Calculations on one N2 molecule on free-standing graphene with a divacancy whose 4 rim atoms are replaced by O (at the transition state for passing through) with r2SCAN+rVV10 yield a pore expansion (mean in-plane displacement of the nearest atoms away from the guest) of 0.12 Å, a maximum displacement of the membrane atoms of 0.90 Å, a membrane deformation energy of 2.30 eV and a net spin moment of 0.00 μ_B.
With r2SCAN+rVV10, we obtain for a single NH3 molecule on freestanding monolayer h-BN with a pore formed by removing one N atom and its three neighbors and replacing the 6 edge atoms with O (at the transition state for passing through) a pore expansion (mean in-plane displacement of the nearest atoms away from the guest) of 0.07 Å, a maximum displacement of the membrane atoms of 0.63 Å, a membrane deformation energy of 0.31 eV and a net spin moment of 0.00 μ_B.
Calculations on an isolated Cl2 molecule on defect-free, free-standing hexagonal bilayer SiO2 (in its well within the opening) with r2SCAN+rVV10 yield a pore expansion (mean in-plane displacement of the nearest atoms away from the guest) of 0.03 Å, a maximum displacement of the membrane atoms of 0.08 Å and a net spin moment of 0.00 μ_B.